Simulation summary

gaseous MoHCl3⁻, quartet, anion of: trichlorohydridomolybdenum
functional: ωB97X-D3(BJ)
Mo–H separation: 1.682 angstrom
shortest center-to-ligand Mo-Cl distance: 2.322 angstrom
longest Mo(center)–Cl(ligand) distance: 2.379 angstrom
narrowest Cl–Mo–Cl angle: 100 deg
max. bond angle Cl-Mo-Cl: 144 deg
narrowest Cl–Mo–H angle: 96 deg